Computed values

AM05 gives La4SeS3O4 (Cm) (remark: doubtful: it includes the strain energy of another functional's geometry) an excess enthalpy over a mechanical mixture of Cmce LaSO and Cmce LaSeO of 3.517 meV atom⁻¹.